Computed values

r²SCAN+rVV10 predicts that K2PdCl4(111) grown on K2PtCl4(111) has a work of separation of 0.460 J/m², a shortest interatomic distance across the interface of 3.18 angstrom and an interface dipole of 0.131 eV.